Computed values

* perovskite SrZrO3 with 1 Zr vacancy and 2 O vacancies in 8 formula units, lowest arrangement found, stress-free, space group P1, pseudocubic axes a ≤ b ≤ c: r²SCAN+rVV10 (remark: not checked against measurements; the perovskite cell is partly reconstructed; an anion lies between two sites, so this means little; includes local shifts around the defects) mean Zr polar displacement ⟨ua⟩ 0.048 Å, average b-axis polar displacement of zirconium atoms 0.305 Å, avg. Zr polar shift ∥ c 0.082 Å, polarization estimated from nominal ionic charges 52.1 μC/cm2